Calculated properties

monoclinic CsCr5Se8 (C2/m) (under 0.5 GPa pressure) was studied in DFT-PBEsol, where its magnetic moment equals 1.07 μB/atom. Within PBEsol+U, cubic BaNpO3 (Pm-3m) is found to have a magnetic moment of 0.60 μB/atom.